With HSE06+D3(BJ), we obtain for orthorhombic SiS2 (Ibam) (+5.4% shear strain between [100] and [010]) a calculated band gap of 3.85 eV. With hybrid DFT (HSE06), we obtain for AlSrCsI6 (#149) a calculated band gap of 3.35 eV. Calculations on Sn2Au2InAg (#160) with hybrid DFT (HSE06) yield a calculated band gap of 0.00 eV. Calculations on Sr3K3P2Sb (#189) with DFT (r2SCAN) yield a calculated band gap of 0.74 eV. With GW (G₀W₀@PBEsol), we obtain for ordered Al0.75In0.25O (#38) a calculated band gap of 3.47 eV. With hybrid DFT (HSE06), we obtain for AsNO (P32) (on the lattice of PNO) a calculated band gap of 4.27 eV. Calculations on Li2O (#136) (biaxially strained by +3% in the (001) plane) with DFT (r2SCAN) yield a calculated band gap of 3.82 eV. Measurements on unstrained Li2O (Fm-3m) find a band gap of 8.0 eV (single crystal). With M06-SX, we obtain for BaZnO2 (Cmcm) (-0.5% biaxial strain in the (001) plane) a calculated band gap of 4.22 eV. With r2SCAN+rVV10, we obtain for Zn3BeSe3Te (#25) a calculated band gap of 1.80 eV. With hybrid DFT (HSE06), we obtain for Cu4Mg4AsP3 (#107) a calculated band gap of 0.49 eV. Calculations on TaNa3S2Se2 (#42) with DFT (PBEsol) yield a calculated band gap of 1.80 eV. Calculations on Au3La3SbP2H3 (#146) (constrained to the La3Au3SbAs2H3 lattice) with hybrid DFT (HSE06) yield a calculated band gap of 0.75 eV. Calculations on AlCd2CuS4 (#82) with B3PW91 yield a calculated band gap of 2.49 eV. With DD-r2SCANH, we obtain for BiLaO2Br2 (#99) a calculated band gap of 3.53 eV. Calculations on SnCaS2 (#123) with hybrid DFT (HSE06) yield a calculated band gap of 0.00 eV. Calculations on AgScMg4 (#123) with AM05+SOC yield a calculated band gap of 0.00 eV. Calculations on Pb8SSe6Te (#65) with HISS+SOC yield a calculated band gap of 0.25 eV. Calculations on Ti2W2Ru (I4/mmm) with rev-vdW-DF2 yield a calculated band gap of 0.00 eV. With HISS, we obtain for Bi4Ga4CdSe (#160) (constrained to the CdGa4Sb4Se lattice) a calculated band gap of 0.00 eV. Calculations on SnNb2S2Se4 (#156) with HSE06+D3(BJ) yield a calculated band gap of 0.00 eV. Calculations on PdAg2S2 (#36) with DFT (r2SCAN) yield a calculated band gap of 0.45 eV. With LC-ωPBE, we obtain for C40 CrSi2 (at a pressure of 15 GPa) a calculated band gap of 5.90 eV. In the lab, CrSi2 (C40, P6222) at ambient pressure shows a band gap of 0.35 eV (single crystal). Calculations on AlSbO4 (#65) with DFT (r2SCAN) yield a calculated band gap of 2.70 eV. Calculations on RhZr3Hf2 (#166) with LAK yield a calculated band gap of 0.00 eV.